Calculated properties

Compound & Symmetry & System & Method & Remark & Result \\
\hline
ZnB2GeO6 & R-3 & - & GGA-PBEsol & - & elastic constant C33 228.6 GPa; elastic constant C44 53.86 GPa; Poisson's ratio (Hill average) 0.294; longitudinal speed of sound in a polycrystal 7.727 km/s; transverse speed of sound in a polycrystal 4.173 km/s; elastic Debye temperature 672.7 K \\
Sr2ZrFeO6 & Fm-3m & - & r²SCAN & - & lowest optical phonon at the zone centre (negative if imaginary) -109.3 cm⁻¹ \\
Te$_{4}$O$_{4}$Se$_{3}$S & Cm, monoclinic & - & r2SCAN+D3(BJ) & - & volume 20 Å³/atom \\
YInTe2 & R-3m & - & r²SCAN & doubtful: the gap is so narrow that the bands may be inverted & mean electron mass 0.56 m_e \\
HfRh2Zn & Fm-3m & - & SCAN+rVV10 & - & density of states within about 0.2 eV of the Fermi level 0.140 states/eV per atom \\
CuGe$_2$PdSr & I$\bar{4}$m2, tetragonal & under 4 GPa & r²SCAN & - & lattice constant a 4.273 Å; lattice constant c 10.08 Å; density 7.269 g/cm³; mean distance to the nearest neighbour 2.636 Å; shortest distance from Cu to its first shell of neighbours 2.476 Å; longest distance from Cu to its first shell of neighbours 2.476 Å \\
wurtzite InP & P63mc & +1.5% uniaxial strain along [1-100], other dimensions held & PBEsol+D3 & - & energy relative to the unstrained cell 1.975 meV/atom; uniaxial stress, positive in tension 1.636 GPa \\
In$_{2}$GaAl$_{3}$As$_{4}$Sb$_{2}$ & Cm, monoclinic & - & r²SCAN & - & volume 27 Å³/atom \\
Si$_{2}$S & Cmcm, orthorhombic & external pressure of 2 GPa & rVV10 & - & theoretical band gap 0.0 eV \\
NbRhPtAg & I-4m2 & - & SevenNet-0 (machine-learned potential) & - & volume 16 Å³/atom \\
SnSi4 & I-4m2 & - & HISS & - & theoretical band gap 1.0 eV \\
cesium magnesium bismuth bromide CsMgBiBr$_{6}$ & P312, trigonal & - & GGA-PBEsol & - & volume 39 Å³/atom \\
HfTiNS & P6$_{3}$mc, hexagonal & - & GGA-PBEsol & - & lowest optical phonon at the zone centre (negative if imaginary) 88.76 cm⁻¹; resistivity from phonons at 300 K (in the basal plane) 17.84 μΩ cm; resistivity from phonons at 300 K (along c) 31.23 μΩ cm; electron-phonon coupling constant λ 0.457; electrons' mean free path at 300 K 5.763 nm \\
La2AsBr2 & C2/m & - & BEEF-vdW & - & volume 35 Å³/atom \\
Cd4ZnSeTe4 & I-4m2 & -0.75% biaxial strain in the (001) plane & GGA-PBEsol & - & energy relative to the unstrained cell 0.509 meV/atom; mean in-plane stress, positive in tension -0.346 GPa \\
gallium orthotantalate (GaTaO$_{4}$) & C2/m, monoclinic & - & PET-OMAD-S (machine-learned potential) & - & bulk modulus 183 GPa \\